At the GW (G0W0@PBE) level, SnGe₃Se₂S₂ (Pm, #6) shows a calculated band-gap energy of 1.04 eV.